Simulation summary

At the RPBE//r2SCAN+rVV10 level, the reaction MoCl5 → MoCl4* + Cl* on Cu (111), bare (surface cell area 0.88 nm²) (remark: not checked against measurements) shows a reaction energy to the adsorbed products, relative to the separated reactants of -0.78 eV.

At the RPBE//rev-vdW-DF2 level, Al–amidinate cleavage in adsorbed [MeC(NMe)2]AlCl yielding surface-bound AlCl and MeC(NMe)2 fragments on Al/Rh-terminated RhAl(110) (Me-amd: N,N'-dimethylacetamidinate) (remark: this method puts whole depositions too far uphill) shows a ΔE_r (each adsorbed species calculated separately) of 0.31 eV.

According to RPBE//rev-vdW-DF2, the CoCl* + H* → Co* + HCl* step on the Si-terminated (111) facet of CoSi2 (remark: this method puts whole depositions too far uphill) has a ΔE_r (each adsorbed species calculated separately) of 0.83 eV.

According to optB88-vdW//r2SCAN+rVV10, the reaction HfCpCl3 → Hf(C5H5)Cl2* + Cl* (HfCpCl3 = trichloro(cyclopentadienyl)hafnium) on a-MoO3 surface (4.1 OH nm⁻²) representing the native oxide of molybdenum (surface cell area 1.46 nm²) (remark: not checked against measurements; one patch of a glass that a learned potential made) has a reaction energy to the adsorbed products, relative to the separated reactants of -1.11 eV.

At the rev-vdW-DF2 level, the bond scission of adsorbed CH3N(CH2)CH2CH(CH3)O that gives CH3N(CH)CH2CH(CH3)O* and H* on nickel (111) (remark: not checked against measurements) shows a ΔE_r (each adsorbed species calculated separately) of -0.10 eV.

At the r2SCAN+rVV10//rev-vdW-DF2 level, the reaction AlH3* → AlH2* + H* on Al-terminated θ-CuAl2(001) (remark: this method puts whole depositions too far uphill) shows a ΔE_r (each adsorbed species calculated separately) of 0.26 eV.

According to optB88-vdW//rev-vdW-DF2, the bond-breaking step CH3OH* → CH2OH* + H* on fluorine-precovered iridium (111), 3.9 F nm⁻² (supercell area of 1.03 nm²) (remark: not checked against measurements) has a ΔE_r (each adsorbed species calculated separately) of 0.04 eV.

At the optB88-vdW//rev-vdW-DF2 level, *AlClF2 → *AlF2 + *Cl on Al3Ti(110) (Al-terminated) (remark: this method puts whole depositions too far uphill) shows a ΔE_r (each adsorbed species calculated separately) of 0.44 eV.

According to ωB97M-V//r2SCAN+rVV10, the reaction O-H* + HfI4 → O-HfI3* + HI at a full inhibitor layer of acetylacetone (enol) (bound by Hacac + OH* → C5H7O2* + H2O; 3.3 per nm²), less one molecule per cell, on amorphous HfO2 with 6.7×10¹⁴ OH/cm² (surface cell area 1.19 nm²) (remark: not checked against measurements; one patch of a glass that a learned potential made) has a reaction energy to the adsorbed products, relative to the separated reactants of -1.97 eV.

At the rev-vdW-DF2 level, the bond scission of adsorbed CH3Cl that gives CH3* and Cl* on rhodium (211) (remark: not checked against measurements) shows a ΔE_r (each adsorbed species calculated separately) of -1.55 eV.

According to r2SCAN+rVV10//rev-vdW-DF2, the reaction Ti(N(CH3)2)2(Cp)* → Ti(N(CH3)2)(Cp)* + N(CH3)2* on N/Ti-terminated TiN(100) (remark: this method puts whole depositions too far uphill) has a ΔE_r (each adsorbed species calculated separately) of 0.49 eV.

At the ωB97M-V//r2SCAN+rVV10 level, the reaction Cl* + B2H6 → H* + B2H5Cl on Cl/Si0.5Ge0.5(100)-(2×1) (two Cl per dimer, one on each atom) (surface cell area 1.22 nm²) (remark: not checked against measurements; one random arrangement of the alloy) shows a reaction energy to the adsorbed products, relative to the separated reactants of 0.07 eV, an energy of the separated products relative to the separated reactants of 0.29 eV and a desorption energy of the gaseous by-product of 0.22 eV.

At the rev-vdW-DF2//r2SCAN+rVV10 level, the reaction Si2H6(g) → Si2H5* + H* (dissociative adsorption; Si2H5 goes to the Si atom and H to the As atom) at the two atoms of one dimer (bare Si and bare As) on clean Si(001)-(2×1) (2.36 nm² supercell) (remark: not checked against measurements; its electronic state is in doubt) shows an E(product) − E(separated reactants) of -1.13 eV.

According to r2SCAN+rVV10//rev-vdW-DF2, the reaction SiH2SiH2* → 2 SiH2* on Co/Si-terminated CoSi(100) precovered with 12.8 Si per nm² (supercell area of 1.17 nm²) (remark: not checked against measurements; the surface itself rearranges; the slab's lower magnetic state isn't used) has a ΔE_r (each adsorbed species calculated separately) of 0.03 eV.

At the HSE06-D3(BJ)//r2SCAN+rVV10 level, the reaction O-H* + Ru(tmm)(CO)3 → O-Ru(CO)3(tmm·H)* (Ru(tmm)(CO)3 = tricarbonyl(trimethylenemethane)ruthenium) at a full inhibitor layer of pyridine (bound by pyridine + H* → C5H6N*; 1.4 per nm²) on amorphous TiO2 with 4.1×10¹⁴ OH/cm² (surface cell area 1.46 nm²) (remark: not checked against measurements; one patch of a glass that a learned potential made; the reference layer relaxed to a lower form) shows a reaction energy to the adsorbed products, relative to the separated reactants of -0.43 eV.

According to r2SCAN+rVV10//rev-vdW-DF2, CH3O_ads → HCHO_ads + H_ads on silicon-terminated tetragonal WSi2(112) (remark: not checked against measurements) has a ΔE_r (each adsorbed species calculated separately) of 0.24 eV.

According to HSE06-D3(BJ)//r2SCAN+rVV10, the reaction SiH3* → SiH2* + H* (decomposition of an adsorbed fragment; the group's H moves to a surface C atom that is bonded to its site) at two bonded surface atoms (Si-SiH3 and bare C) on otherwise H-terminated 4H-SiC(11-20) (1.07 nm² supercell) (remark: not checked against measurements) has a reaction energy of -0.68 eV.

At the optB88-vdW//rev-vdW-DF2 level, Ta(CH2)(CH3)(a) → Ta(CH3)(a) + CH2(a) at the Al-terminated Al3Ta(110) surface (remark: this method puts whole depositions too far uphill) shows a ΔE_r (each adsorbed species calculated separately) of 0.70 eV.

According to r2SCAN+rVV10//rev-vdW-DF2, the reaction N(CH3)2* + CH3OH* → HN(CH3)2* + CH3O* on Mo(110) (remark: not checked against measurements) has a ΔE_r (each adsorbed species calculated separately) of -0.87 eV.

According to optB88-vdW//r2SCAN+rVV10, the reaction [C2H5O]* + MoO2Cl2 → Cl* + [C2H5O]MoO2Cl* at a full inhibitor layer of ethanol (bound by EtOH → C2H5O* + ½ H2; 5.7 per nm²), less one molecule per cell, on Ru (0001), bare (surface cell area 1.57 nm²) (remark: not checked against measurements) has a reaction energy to the adsorbed products, relative to the separated reactants of -2.12 eV and an energy of the separated products relative to the separated reactants of -0.36 eV.

According to r2SCAN+rVV10//rev-vdW-DF2, the reaction SiCl* → Cl* + Si* on Ni/Si-terminated NiSi(010) (axes b < a < c) (remark: not checked against measurements) has a ΔE_r (each adsorbed species calculated separately) of -0.08 eV.

According to r2SCAN+rVV10//rev-vdW-DF2, the reaction Al(C2H5)3F* + TiF3* → Al(C2H5)2F* + Ti(C2H5)F3* on Al-terminated γ-TiAl(110) (remark: this method puts whole depositions too far uphill; the energy of spin polarization is rev-vdW-DF2's; the slab's lower magnetic state isn't used) has a ΔE_r (each adsorbed species calculated separately) of -1.27 eV.

According to rev-vdW-DF2, the reaction CH3C(CH2)C(CH2)CH2* → CH2C(CH2)C(CH2)CH2* + H* on Ru/Si-terminated CsCl-type RuSi(110) (remark: not checked against measurements) has a ΔE_r (each adsorbed species calculated separately) of 0.46 eV.

According to rev-vdW-DF2, the transfer of one CH3CH(CH2)CH3 ligand from adsorbed Al(CH3CH(CH2)CH3)2(Me-amd) to the Al/Ni-terminated NiAl(110) surface to leave adsorbed Al(CH3CH(CH2)CH3)(Me-amd) (Me-amd: N,N'-dimethylacetamidinate) (remark: this method puts whole depositions too far uphill) has a ΔE_r (each adsorbed species calculated separately) of -0.18 eV.